## amorphous Si$_{3}$N$_{4}$ with 4.3 NH$_{2}$ and 4.3 NH per 100 Å² of surface, tetrakis(dimethylamido)hafnium adsorbed on a full inhibitor layer of pivalic acid (bound by tBuCOOH + NH2* → C5H9O2* + NH3; 3.4 per nm²), less one molecule per cell,, 1.16 nm² cell
transition-state theory on r2SCAN+rVV10 results
remark: not checked against measurements; one patch of a glass that a learned potential made; the slab has a lower form; with estimated vibrations
Arrhenius activation energy of molecular desorption (250 °C): 0.65 eV
log10 of the prefactor of molecular desorption in s⁻¹ (250 °C): 19.1
log10 of the rate constant of molecular desorption in s⁻¹ (150 °C): 11.4
log10 of the rate constant of molecular desorption in s⁻¹ (250 °C): 12.9

## amorphous Al$_{2}$O$_{3}$ surface bearing 7.2 OH groups per nm², (1,3-cyclohexadiene)(p-cymene)ruthenium adsorbed, 1.11 nm² cell
transition-state theory on ωB97M-V//r2SCAN+rVV10 results
remark: not checked against measurements; includes a surface proton's move; one patch of a glass that a learned potential made; the slab has a lower form
Arrhenius activation energy of molecular desorption (250 °C): 1.29 eV
log10 of the rate constant of molecular desorption in s⁻¹ (150 °C): 3.1
log10 of the rate constant of molecular desorption in s⁻¹ (250 °C): 6.1
log10 of the rate constant of molecular desorption in s⁻¹ (350 °C): 8.1
log10 of the rate constant of molecular desorption in s⁻¹ (450 °C): 9.5

## clean W(110), Mo(CO)6 adsorbed on a full inhibitor layer of hexafluoroacetylacetone (enol) (bound by Hhfac → C5HO2F6* + ½ H2; 2.0 per nm²), 1.48 nm² cell
transition-state theory on r2SCAN+rVV10 results
remark: not checked against measurements; with estimated vibrations
Arrhenius activation energy of molecular desorption (250 °C): 0.82 eV
log10 of the prefactor of molecular desorption in s⁻¹ (250 °C): 19.5
log10 of the rate constant of molecular desorption in s⁻¹ (150 °C): 9.7
log10 of the rate constant of molecular desorption in s⁻¹ (250 °C): 11.6
log10 of the rate constant of molecular desorption in s⁻¹ (350 °C): 12.9

## clean Mo(110), bis(cyclopentadienyl)dihydridomolybdenum adsorbed on a full inhibitor layer of aniline (bound by aniline → C6H6N* + ½ H2; 2.6 per nm²), 1.54 nm² cell
transition-state theory on optB88-vdW//r2SCAN+rVV10 results
remark: not checked against measurements; with estimated vibrations
Arrhenius activation energy of molecular desorption (250 °C): 0.74 eV
log10 of the rate constant of molecular desorption in s⁻¹ (150 °C): 8.2
log10 of the rate constant of molecular desorption in s⁻¹ (250 °C): 9.9
log10 of the rate constant of molecular desorption in s⁻¹ (350 °C): 11.0

## amorphous HfO$_{2}$ surface bearing 6.7 OH groups per nm², bis(ethylcyclopentadienyl)ruthenium adsorbed on a full inhibitor layer of ethanol (bound by EtOH + OH* → C2H5O* + H2O; 5.9 per nm²), less one molecule per cell,, 1.19 nm² cell
transition-state theory on HSE06-D3(BJ)//r2SCAN+rVV10 results
remark: not checked against measurements; one patch of a glass that a learned potential made; with estimated vibrations
Arrhenius activation energy of molecular desorption (250 °C): 0.86 eV
log10 of the rate constant of molecular desorption in s⁻¹ (150 °C): 7.9
log10 of the rate constant of molecular desorption in s⁻¹ (250 °C): 9.9
log10 of the rate constant of molecular desorption in s⁻¹ (350 °C): 11.2

## amorphous SiO$_{2}$ surface bearing 4.1 OH groups per nm², bis(cyclopentadienyl)ruthenium adsorbed on a full inhibitor layer of trimethoxy(propyl)silane (bound by Si(nPr)(OMe)3 + H* → SiC5H13O2* + CH4O; 2.8 per nm²), less one molecule per cell,, 1.45 nm² cell
transition-state theory on HSE06-D3(BJ)//r2SCAN+rVV10 results
remark: not checked against measurements; one patch of a glass that a learned potential made; the slab has a lower form; with estimated vibrations
Arrhenius activation energy of molecular desorption (250 °C): 0.63 eV
log10 of the rate constant of molecular desorption in s⁻¹ (150 °C): 8.7
log10 of the rate constant of molecular desorption in s⁻¹ (250 °C): 10.2
log10 of the rate constant of molecular desorption in s⁻¹ (350 °C): 11.2

## clean Ru(0001), (1-ethyl-1,4-cyclohexadiene)(ethylbenzene)ruthenium adsorbed on a full inhibitor layer of butanethiol (bound by BuSH → C4H9S* + ½ H2; 5.7 per nm²), less one molecule per cell,, 1.57 nm² cell
transition-state theory on r2SCAN+rVV10 results
remark: not checked against measurements; with estimated vibrations
Arrhenius activation energy of molecular desorption (250 °C): 0.69 eV
log10 of the prefactor of molecular desorption in s⁻¹ (250 °C): 19.1
log10 of the rate constant of molecular desorption in s⁻¹ (150 °C): 10.8
log10 of the rate constant of molecular desorption in s⁻¹ (250 °C): 12.4

## clean TiN(100) surface, trimethylgallium adsorbed, 1.16 nm² cell
transition-state theory on rev-vdW-DF2//r2SCAN+rVV10 results
remark: not checked against measurements
Arrhenius activation energy of molecular desorption (250 °C): 1.12 eV
log10 of the rate constant of molecular desorption in s⁻¹ (150 °C): 5.6
log10 of the rate constant of molecular desorption in s⁻¹ (250 °C): 8.2
log10 of the rate constant of molecular desorption in s⁻¹ (350 °C): 9.9
log10 of the rate constant of molecular desorption in s⁻¹ (450 °C): 11.1